Mg2HgCdSe4 in I-42m, F on Se's site by r2SCAN+rVV10 with HSE06 band edges -> ZPL position for hole capture by a center of charge -1 1.00 eV, Franck-Condon shift d_FC for capture of a hole by a center of charge -1 0.55 eV, mean phonon energy ħω for hole capture at q = -1 15 meV, classical energy barrier for hole capture by multiphonon emission at charge -1 0.09 eV, luminescence band maximum for radiative capture of a hole by the defect with charge -1 0.45 eV, free-to-bound emission linewidth at room temperature (hole capture in charge state -1) 0.40 eV
CaIn in I4/mmm, No. 139, (101) slab, 2 In termination above Ca by r²SCAN -> outward relaxation of surface In atoms relative to the slab center -0.25 Å
C17H17O5P in P21 by r2SCAN+rVV10 -> closest H–O contact distance 0.97 Å, closest C–H contact distance 1.08 Å, closest C–O contact distance 1.22 Å, shortest C–C bond length 1.37 Å, closest P–O contact distance 1.48 Å
diamond-cubic Si, silicon-vacancy-assisted migration of silicon-site boron, neutral charge state, unpaired electrons: 1 by r²SCAN (remark: this method missed its lab check) -> E_mig for diffusion in three dimensions 2.48 eV
ordered Cd₀.₅Zn₀.₅S in Pmc2₁, No. 26, (100) slab, ZnS termination above CdS, from the bulk band edges by r²SCAN -> electron affinity 4.41 eV
CaPd₅ in P6/mmm, No. 191, (10-11) slab, a half layer of Pd termination above Pd and Pd by r²SCAN -> work function φ 4.52 eV
Pd₀.₄₉₂Rh₀.₅₀₈ in Fm-3m, No. 225, random alloy by r²SCAN -> ΔE_mix 78.9 meV/atom, enthalpic interaction parameter 0.316 eV per shared site, net spin moment m_s 0.46 μB/atom, density ρ 12.09 g/cm3, relative volume deviation from Vegard's law 0.3 %
β-GeSe₂ in P2₁/c, No. 14, selenium-on-germanium antisite, site multiplicity 4, Wyckoff letter e, coordinates 0.16 0.5 0.3 by r2SCAN+rVV10 with HSE06 band edges (remark: further charges may be stable) -> (+2/0) thermodynamic transition level above the valence band edge 0.48 eV, (+2/0) thermodynamic transition level below the conduction band edge 1.96 eV, (0/-2) thermodynamic transition level above the valence band edge 1.79 eV, (0/-2) thermodynamic transition level below the conduction band edge 0.65 eV
CuZnCr₄Se₈ in F-43m, No. 216, (100) slab, Cu termination above 2 Se by r²SCAN -> work function φ 5.52 eV
Gd₅Ru₂O₁₂ in C2/m, No. 12, (100) slab, 2 Gd termination above 2 O by r²SCAN -> outward relaxation of surface Gd atoms relative to the slab center -0.27 Å
4H-SiC in P6₃mc, No. 186, defect pair of a substitutional vanadium impurity at the silicon site and a substitutional boron impurity at the silicon site by r²SCAN -> (0/-1) thermodynamic transition level above the valence band edge 1.45 eV, (-1/-2) thermodynamic transition level above the valence band edge 2.25 eV
NaSmSe₂ in R-3m, No. 166, substitutional iron impurity at the samarium site by DD-RSH-CAM (remark: 4f levels left out) -> (+1/0) thermodynamic transition level above the valence band edge 0.01 eV, (+1/0) thermodynamic transition level below the conduction band edge 2.99 eV, (0/-1) thermodynamic transition level above the valence band edge 1.13 eV, (0/-1) thermodynamic transition level below the conduction band edge 1.88 eV